Computed values

| crystal | space group | case | theory | remark | result |
|---|---|---|---|---|---|
| Cu2STe | P-4m2 | +2.4% biaxial strain in the (100) plane, other dimensions held | MACE-MPA-0 (machine-learned potential) | - | energy relative to the unstrained cell 9.800 meV/atom; mean in-plane stress, positive in tension 2.875 GPa |
| L21 ZrRu2Sn | - | biaxial ε_∥ = -1%, (001) plane | MS-PBEl | - | energy relative to the unstrained cell 4.495 meV/atom; mean in-plane stress, positive in tension -4.085 GPa |
| LaBiAl2O6 | Imm2 | uniaxially strained by +1.5% along [100] | r²SCAN | - | energy relative to the unstrained cell 2.326 meV/atom; uniaxial stress, positive in tension 4.489 GPa |
| SrVF6 | R-3m | biaxial ε_∥ = -1%, (11-20) plane | SevenNet-l3i5+D3(BJ) (machine-learned potential) | - | energy relative to the unstrained cell 0.675 meV/atom; mean in-plane stress, positive in tension -0.844 GPa |
| MgHgZn2Se4 | P-4m2 | biaxial ε_∥ = -1.5%, (001) plane | GGA-PBEsol | - | energy relative to the unstrained cell 2.054 meV/atom; mean in-plane stress, positive in tension -0.896 GPa |
| ordered PbSe0.5Te0.5 | Pmm2 | +2.4% [010] uniaxial strain, lateral dimensions fixed | PET-MAD-S 1.6 (machine-learned potential) | - | energy relative to the unstrained cell 5.047 meV/atom; uniaxial stress, positive in tension 1.973 GPa |
| hexagonal BN | - | +1.5% [1-100] uniaxial strain, lateral dimensions fixed | rVV10 | - | energy relative to the unstrained cell 5.390 meV/atom; uniaxial stress, positive in tension 12.49 GPa |
| Ta4Nb4MnFe | Cmmm | +2.4% uniaxial strain along [010] | r²SCAN | doubtful | energy relative to the unstrained cell 7.173 meV/atom |
| fcc Al | - | -3.6% [111] uniaxial strain, lateral dimensions fixed | OFR2 | doubtful: the k-mesh, or the interpolation on it, may be too coarse | energy relative to the unstrained cell 12.75 meV/atom; uniaxial stress, positive in tension -7.420 GPa |
| Sn2TiS2Se4 | P-3m1 | +3% biaxial strain in the (0001) plane, other dimensions held | r2SCAN+D3(BJ) | - | energy relative to the unstrained cell 19.39 meV/atom; mean in-plane stress, positive in tension 4.038 GPa |
| monoclinic Cu2GeS3 | Cc | biaxial ε_∥ = +0.5%, (010) plane | GGA-PBEsol | - | energy relative to the unstrained cell 0.430 meV/atom; mean in-plane stress, positive in tension 0.766 GPa |
| Ba2Mg2SeS3 | Pmm2 | +2% [001] uniaxial strain, lateral dimensions fixed | PET-OMat-S+D3(BJ) (machine-learned potential) | - | energy relative to the unstrained cell 3.002 meV/atom; uniaxial stress, positive in tension 1.816 GPa |
| Li3MoO3F3 | R3 | biaxial ε_∥ = -1%, (0001) plane | r²SCAN | - | energy relative to the unstrained cell 0.976 meV/atom; mean in-plane stress, positive in tension -1.553 GPa |
| Ge3Si11 | R3m | +2.4% [1-100] uniaxial strain, lateral dimensions fixed | PET-OMat-S (machine-learned potential) | - | energy relative to the unstrained cell 6.067 meV/atom; uniaxial stress, positive in tension 3.791 GPa |
| CdN6 | C2 | -1.2% uniaxial strain along [100] | DFT-LDA | - | energy relative to the unstrained cell 0.248 meV/atom; uniaxial stress, positive in tension -0.527 GPa |
| hexagonal MoP | - | biaxial ε_∥ = -3%, (11-20) plane | PET-OMat-S (machine-learned potential) | - | energy relative to the unstrained cell 38.67 meV/atom; mean in-plane stress, positive in tension -14.05 GPa |